We ran ωB97X-D3(BJ) on gaseous [GaBr3]2 (name: gallium tribromide dimer) and found that its Hirshfeld charge on each Ga atom is 0.34 e, its min. signed Hirshfeld charge on one Br atom is -0.17 e and its most positive bromine Hirshfeld atomic charge is -0.01 e.